First-principles data

[DFT (PBEsol)] CoCuLaP2 (space group No. 119): min. optical phonon freq. at Γ (imag. as negative) = 95.63 cm-1